Calculated properties

crystal & theory & shortest bond from adsorbate C to surface Rh [Å] & longest C-C bond length within the adsorbate [Å] \\
\hline
cyclo-C(C)CHCHCHCH adsorbed on Rh(100) & rev-vdW-DF2 & 2.02 & 1.48 \\